DFT results

1. Mo2 N1 V1 (space group P63/mmc, hexagonal): PBEsol DOS within ~0.2 eV of E_F 0.781 states/eV per atom
2. Ca2 Mg1 O6 Rh1 (space group R-3, rhombohedral), -3.6% biaxial strain parallel to (0001): r2SCAN (remark: not the ground state) unit-cell parameter a 5.306 Å, lattice parameter c 13.54 Å, calculated density 4.579 g/cm3, mean nearest-neighbor separation 1.982 Å, smallest first-neighbour distance of calcium 2.281 Å, maximum distance from Ca to its first-shell neighbors 2.281 Å
3. Cu4 Pt3 (space group R3m, rhombohedral), P = 1.5 GPa: OFR2 calculated E_g 0.00 eV
4. Rh4Cu2In2BC (space group I4/mmm), +6.75% shear strain between [110] and [001]: r2SCAN mean nearest-neighbor separation 2.159 Å, smallest first-neighbour distance of copper 1.971 Å, maximum distance from Cu to its first-shell neighbors 2.050 Å